Calculated properties

Compound & Symmetry & lab value & Functional & Result \\
\hline
Mg2Si & Fm-3m & hole mass 0.9 m_e (antifluorite) & r2SCAN & m*$_{DOS}$ (electrons) 0.61 m₀; effective conduction band density of states (300 K) 1.2e+19 per cm³; energy distance from the lowest conduction band to the next 0.28 eV; effective mass of holes 0.38 m₀; m*$_{DOS}$,h 1.9 m₀; 300 K effective density of valence-band states N$_V$ 6.5e+19 per cm³ \\
La2Ag4Al3Sn & P-4m2 & - & r2SCAN & elastic constant C$_{11}$ 121 GPa; elastic constant C$_{12}$ 44.5 GPa; elastic constant C$_{13}$ 70.0 GPa; elastic constant C$_{33}$ 109 GPa; elastic constant C$_{44}$ 39.1 GPa; elastic constant C$_{66}$ 32.1 GPa \\